First-principles data

barium magnesium tin oxide Ba₄MgSn₁₁O₁₆ (Pm), (1 0 0) face; DFT-r2SCAN; surface energy: 0.38 J/m²
hafnium zirconium carbide HfZr₄C₄ (I4/m), (0 0 1) face; DFT-r2SCAN; surface energy: 1.73 J/m²
Li2TiSiO5 (P4/nmm), (001) surface; DFT-r2SCAN; surface energy: 0.64 J/m²
lithium zinc fluoride Li₂ZnF₄ (C2/m), (1 0 0) face; DFT-r2SCAN; surface energy: 0.28 J/m²
LaPd₂In₂ intermetallic (P2₁/m), (1 0 1) face; DFT-r2SCAN; surface energy: 1.01 J/m²
vanadium nickel silicide VNi₇Si₁₆ (Fm3̄m), (1 1 0) face; DFT-r2SCAN; surface energy: 1.29 J/m²
Mn3Nb6O11 (P-3m1), (01-11) surface; DFT-r2SCAN (remark: may be polar); surface energy: 1.51 J/m²
monoclinic In₂Ge₂O₇(1 3 2); DFT-r2SCAN; surface energy: 1.18 J/m²
LaNi₄Cu intermetallic (P6̄m2), (303̄1) face; DFT-r2SCAN; surface energy: 1.78 J/m²
iridium palladium indium boride Ir₃₂PdIn₁₅B₃₂ (C2/m), (1 1 0) face; DFT-r2SCAN; surface energy: 1.40 J/m²
Be₂Sn₂AsP₃(2 1 0) (C2); DFT-r2SCAN; surface energy: 0.99 J/m²
hafnium titanium nitride HfTi₃N₄ (Pm3̄m), (1 0 0) face; DFT-r2SCAN; surface energy: 1.51 J/m²